Pt11Ge6(001) surface [No. 115] by PBEsol -> surface energy γ 0.92 J/m^2